Calculated properties

| crystal | symmetry | system | method | remark | Seebeck coefficient at 600 K (doping 1e+18 per cm³) [μV/K] | Seebeck coefficient at 600 K (doping 1e+19 per cm³) [μV/K] | Seebeck coefficient at 600 K (doping 1e+20 per cm³) [μV/K] | Seebeck coefficient at 600 K (doping 1e+21 per cm³) [μV/K] |
|---|---|---|---|---|---|---|---|---|
| Hf3O8Si | I-42m | holes | r2SCAN + SOC | - | 822 | 624 | 426 | 235 |
| CsCl-type TlI | Pm-3m | holes | HSE06 + SOC | - | 736 | 538 | 351 | 184 |
| BiLaO4 | C2/c | holes | r2SCAN + SOC | The undoped crystal's own electrons and holes change the coefficient by 10 μV/K or more up to 10¹⁸ per cm³ at 900 K, and the second set's often at heavier doping and lower temperature too. Those values hang on the gap, and on giving electrons and holes the same relaxation time. r2SCAN usually makes a gap too narrow. HSE06 gives these bands a gap of 2.49 eV | 829 | 631 | 433 | 242 |
| brannerite-type MgO6V2 | C2/m | electrons as charge carriers | HSE06 + SOC | - | -838 | -640 | -442 | -247 |
| BrLuO | P4/nmm | holes | HSE06 + SOC | - | 680 | 483 | 291 | 126 |
| BaAg2ZrS4 | I222 | electrons | HSE06 + SOC | - | -612 | -414 | -226 | -90 |
| BaF6Te | Fdd2 | electrons as charge carriers | HSE06 + SOC | - | -717 | -519 | -320 | -123 |
| O5PbTi2 | Pmmn | holes | r2SCAN + SOC | - | 716 | 518 | 322 | 143 |